Computed values

* α-quartz GeO2 in P3121, Al on Ge's site next to F on O's site, charge -1, spin 1/2, about C1 symmetry, nucleus: Ge with 3 O at 1.79 Å, with the most spin: HSE06 (remark: this charge is never the stable one) e²qQ/h of ⁷³Ge 15.5 MHz, nuclear quadrupole coupling asymmetry η 0.62, local spin population from Voronoi analysis 0.480 electrons, PAW-sphere s spin population of the atom 0.238 electrons, integrated p spin density inside the atomic PAW sphere 0.141 electrons, Nd↑ − Nd↓ in the atom's PAW sphere 0.004 electrons